Rh4ZnAl3 [Pmmm]; r²SCAN; electrons per atom (filled shells, Rh 4d): 8.6; band centre from the Fermi level (filled shells, Rh 4d): -2.96 eV; electrons per atom (filled shells, Zn 3d): 10; band centre from the Fermi level (filled shells, Zn 3d): -7.20 eV; electrons per atom (filled shells, Al 3p): 2.1; band centre from the Fermi level (filled shells, Al 3p): -4.39 eV
Sr5CaBi4 [C2/m]; r²SCAN+rVV10; formation energy: -1.02 eV/atom
Sr2MnRh2 [Immm]; r²SCAN; states at the Fermi level per eV per atom of its element (Sr 4d): 0.29; states at the Fermi level per eV per atom of its element (Mn 3d): 0.22; states at the Fermi level per eV per atom of its element (Rh 4d): 0.39
BaInVF6 [P3m1]; r²SCAN+U; bulk over shear modulus: 2.31; longitudinal sound speed: 3.77 km/s; transverse sound speed: 1.98 km/s; mean sound speed: 2.21 km/s; Debye temperature: 267 K; minimum lattice thermal conductivity: 0.70 W/(m K)